Sc3RuIr2Ge3 (Amm2), 193Ir Mössbauer spectrum; r2SCAN meta-GGA; Mössbauer quadrupole splitting of iridium 2.59 mm/s; EFG tensor eigenvalue V_zz for Ir 16.4 ×10²¹ V/m²; iridium electric field gradient (EFG) asymmetry parameter 0.38
Dy5Au2Bi (I4/mcm), 197Au Mössbauer spectrum; r2SCAN meta-GGA; Mössbauer quadrupole splitting of gold -1.97 mm/s; EFG tensor eigenvalue V_zz for Au -17.4 ×10²¹ V/m²; gold electric field gradient (EFG) asymmetry parameter 0.65